| compound | case | functional | remark | result |
|---|---|---|---|---|
| reduced-density amorphous InGaZnO4 (ρ = 4.75 g cm⁻³) | O atom (bonded to 1 In, 1 Ga and 1 Zn; 3.60 Å from the defect) at an O vacancy holding two H (charge 0; as two H on metals; the missing O was bonded to 2 In and 1 Ga; nearest metals Ga at 1.7 Å, In at 2.0 Å, In at 2.4 Å, Ga at 3.3 Å and Zn at 3.8 Å) | HSE06 on r2SCAN geometries | such values missed their lab check; a learned potential made the glass | quadrupole coupling C_Q of ¹⁷O 3.88 MHz |
| amorphous In-Ga-Zn oxide (In:Ga:Zn = 2:1:3) | O atom (bonded to 1 Ga and 3 Zn; 3.09 Å from the defect) at an O vacancy (charge 0; the missing O was bonded to 2 In, 1 Ga and 1 Zn; nearest metals Ga at 1.7 Å, In at 2.1 Å, In at 2.4 Å, Zn at 2.7 Å and Zn at 2.9 Å) | HSE06 on r2SCAN geometries | such values missed their lab check; a learned potential made the glass; it may ionize in a larger cell | quadrupole coupling C_Q of ¹⁷O 1.83 MHz |
| a-In–Ga–Zn–O with cation ratio In:Ga:Zn = 2:2:1 | O atom (bonded to 1 In, 2 Ga and 1 Zn at 1.89 to 2.24 Å), pristine, quenched model 7 | LAK on r2SCAN geometries | such values missed their lab check; a learned potential made the glass | quadrupole coupling C_Q of ¹⁷O 1.62 MHz |
| a-In–Ga–Zn–O with cation ratio In:Ga:Zn = 1:1:2 | O atom (bonded to 2 In and 2 Zn; 3.79 Å from the defect) at interstitial H (charge -1; as a hydroxyl; nearest metals Zn at 2.4 Å, Zn at 2.5 Å, In at 2.7 Å, Zn at 2.8 Å and Zn at 3.3 Å) | HSE06 on r2SCAN geometries | such values missed their lab check; a learned potential made the glass; metals trap two of the electrons, and in HSE06 such forms are almost never as stable as charge +1; includes a lasting rearrangement of the glass | quadrupole coupling C_Q of ¹⁷O 1.97 MHz |
| a-In–Ga–Zn–O with cation ratio In:Ga:Zn = 2:1:1 | O atom (bonded to 4 In; 3.28 Å from the defect) at interstitial H (charge +1; as a hydroxyl; nearest metals Zn at 2.5 Å, Ga at 2.5 Å, In at 2.6 Å, Ga at 2.7 Å and In at 2.8 Å) | r2SCAN | such values missed their lab check; a learned potential made the glass | quadrupole coupling C_Q of ¹⁷O -3.05 MHz; field-gradient asymmetry η 0.27 |
| a-In–Ga–Zn–O with cation ratio In:Ga:Zn = 3:2:1 | O atom (bonded to 2 In and 1 Ga; 3.95 Å from the defect) at interstitial H (charge -1; as H on metal; nearest metals Zn at 1.8 Å, In at 1.9 Å, Ga at 2.9 Å, Zn at 3.1 Å and In at 3.1 Å) | HSE06 on r2SCAN geometries | such values missed their lab check; a learned potential made the glass; usually not the lowest form at this charge | quadrupole coupling C_Q of ¹⁷O 6.13 MHz |
| amorphous In-Zn oxide (In:Zn = 1:1) | O atom (bonded to 2 In and 2 Zn; 2.90 Å from the defect) at an O vacancy holding two H (charge +2; as one H on metal and a hydroxyl; the missing O was bonded to 3 In and 1 Zn; nearest metals Zn at 1.9 Å, In at 2.2 Å, In at 2.2 Å, In at 2.7 Å and Zn at 3.3 Å) | r2SCAN | such values missed their lab check; a learned potential made the glass; the structure isn't a minimum in HSE06; the sign means little, as η is near 1 | quadrupole coupling C_Q of ¹⁷O 1.16 MHz; field-gradient asymmetry η 0.91 |
| a-In–Ga–Zn–O with cation ratio In:Ga:Zn = 2:1:2 | O atom (bonded to 2 In and 2 Zn; 3.98 Å from the defect) at an O vacancy (charge +2; the missing O was bonded to 2 Ga and 1 Zn; nearest metals Zn at 2.1 Å, Ga at 2.3 Å, Ga at 2.8 Å, Zn at 3.1 Å and In at 3.1 Å) | r2SCAN | such values missed their lab check; a learned potential made the glass | quadrupole coupling C_Q of ¹⁷O 2.05 MHz; field-gradient asymmetry η 0.70 |